Simulation summary

Compound & Symmetry & System & Method & Remark & Result \\
\hline
LaFe₂Ge & P6₃/mmc & - & PBEsol+SOC & - & total magnetic moment per atom 0.61 μB/atom \\
Ag5Pd5Sn2 & Pmm2 & Pmm2 order with 58% unlike pairs & WC & doubtful: it includes the strain energy of another functional's geometry & E − E(Pmmm order, 67% unlike pairs) -1.666 meV atom⁻¹ \\
NiSeO₃ & Pnma & -3% (001) biaxial strain & PBEsol+DMFT & not the ground state & largest lasting magnetic moment of any d shell in the paramagnetic regime 1.882 Bohr magnetons; largest unscreened (instantaneous) d-shell local moment 1.915 Bohr magnetons \\
MoWCoAl₆ & P2 & - & EAM (force field) & without LO-TO splitting & highest-frequency Γ mode without LO–TO splitting 306 cm⁻¹ \\
HfV₃Al₂C₂ & P3m1 & - & DFT (PBEsol) & - & ΔHf -0.54 eV per atom \\
Ni₅Sn & C2/m & - & MACE-MPA-0 (machine-learned potential) & without LO-TO splitting & highest-frequency Γ mode without LO–TO splitting 264 cm⁻¹ \\
ordered Ba₀.₂₅Sr₀.₇₅PtTe & C2/m & uniaxial [010] strain of -1% & DFT (r2SCAN) & - & strain energy 0.618 meV atom⁻¹; applied uniaxial stress (σ > 0 for tension) -0.790 GPa \\
ordered Mg₀.₅Cd₀.₅S₀.₇₅Se₀.₂₅ & Cmm2 & - & DFT (r2SCAN) & - & atomic volume 24.8 Å³/atom \\
SrWF₆ & P312 & - & vdW-DF-cx & - & ΔHf -3.00 eV per atom \\
Hf2N & P42/mnm & - & hybrid DFT (HSE06) & - & theoretical electronic band gap 0.00 eV \\
C₈H₇BrO₂Ru & P-1 & 4 GPa & rVV10 & - & lowest zone-center optical phonon frequency (negative if imaginary) 55.46 cm⁻¹ \\
Zr₅C₄O & R-3m & - & hybrid DFT (HSE06) & - & ΔHf -1.37 eV per atom \\
Sc3Co4Zn & R-3m & on the lattice of Sc3Rh4Zn & HLE17 & - & electronic density of states near the Fermi level (within about 0.2 eV) 0.511 states/eV per atom \\
Sn5STe4 & R-3m & +2% biaxial strain in the (10-10) plane & DFT (r2SCAN) & - & atomic volume 31.3 Å³/atom \\
Ni₃Au₃Ga₂ & Pmmm & - & SOGGA11 & - & electronic density of states near the Fermi level (within about 0.2 eV) 0.503 states/eV per atom \\
ScAl3S4F4 & P3m1 & - & SevenNet-0+D3(BJ) (machine-learned potential) & - & atomic volume 20.8 Å³/atom \\
vacancy-ordered double perovskite Cs2TeBr6 & Fm-3m & - & DFT (r2SCAN) & - & Poisson's ratio (Voigt–Reuss–Hill average) 0.261; polycrystalline longitudinal sound velocity 2.171 km s⁻¹; transverse acoustic velocity vT in polycrystalline form 1.234 km s⁻¹; θD from elastic constants 121.9 K \\
Ag₂YAsO₄ & P2/m & - & LAK & doubtful: it includes the strain energy of another functional's geometry & ΔHf -1.48 eV per atom \\
B2 IrAl & Pm-3m & +2% uniaxial strain along [110] & hybrid DFT (HSE06) & - & electronic density of states near the Fermi level (within about 0.2 eV) 0.162 states/eV per atom; avg. Fermi velocity vF 6.277 10⁵ m/s \\
Co₃AgPd₂Sb₆ & R-3 & - & hybrid DFT (HSE06) & doubtful: it includes the strain energy of another functional's geometry & ΔHf -0.13 eV per atom \\
Pb5Mg2Se2Te5 & R3m & - & hybrid DFT (HSE06) & - & theoretical smallest direct gap 1.000 eV \\
Ba2Mo2NO5 & P4/mmm & - & DFT (LDA) & - & electronic density of states near the Fermi level (within about 0.2 eV) 0.258 states/eV per atom \\
ScBr₂I & C2/m & - & r²SCAN+D3(BJ) & - & CBM effective mass 1.26 m_e \\
Ni₂CoAl₃ & Cmmm & - & BEEF-vdW & doubtful: it includes the strain energy of another functional's geometry & ΔHf -0.62 eV per atom \\